First-principles data

When Al₅As₇GaIn in R3m is calculated with GGA-PBEsol, the hole effective mass (harmonic mean over directions) is 0.245 m_e, the shear modulus (VRH average) is 37.53 GPa, the modulus of elasticity (Hill average) is 95.29 GPa, the single-crystal elastic constant C11 is 125.9 GPa and the single-crystal elastic constant C12 is 43.76 GPa. When C₂N₄O₄S₃ in C2/c (at 3 GPa) is calculated with optB88-vdW, the hole effective mass (harmonic mean over directions) is 2.546 m_e.